Simulation summary

When SbBO4 (I41/amd, #141) (temperature: 300) is calculated with r²SCAN, the lattice thermal conductivity along c at 300 K by the Boltzmann equation in r2SCAN is 28.43 W/(m K).
We ran r2SCAN+rVV10 on Al3AgSb2Te2 (Pmc21, #26) (temperature: 300) and found that its lattice thermal conductivity along c at 300 K by the Boltzmann equation in r2SCAN is 2.70 W/(m K).
Experiment gives Al2MgO4 (Fd-3m) a thermal conductivity of 0.15 W/(cm K), or 15 W/(m K) (spinel, single crystal, 298 K). When Al2MgO4 spinel (temperature: 300) is calculated with r²SCAN, the lattice thermal conductivity along c at 300 K by the Boltzmann equation in r2SCAN is 35.80 W/(m K).
When SnZnCs2S4 (C2/c, #15) (temperature: 300) is calculated with r2SCAN+rVV10, the lattice thermal conductivity along c at 300 K by the Boltzmann equation in r2SCAN is 0.48 W/(m K).
When CuBO2 (I-4m2, #119) (temperature: 300, grain: 20) is calculated with r²SCAN, the lattice thermal conductivity along c at 300 K by the Boltzmann equation in r2SCAN is 59.26 W/(m K).
We ran r²SCAN on braggite (Pt3PdS4) (temperature: 300) and found that its lattice thermal conductivity along c at 300 K by the Boltzmann equation in r2SCAN is 23.75 W/(m K).
We ran r2SCAN+rVV10 on AgBa8P5 (P2221, #17) (temperature: 300) and found that its lattice thermal conductivity along c at 300 K by the Boltzmann equation in r2SCAN is 0.98 W/(m K).
When PaAlBa2O6 (Fm-3m, #225) (temperature: 300) is calculated with r²SCAN, the lattice thermal conductivity along c at 300 K by the Boltzmann equation in r2SCAN is 6.44 W/(m K).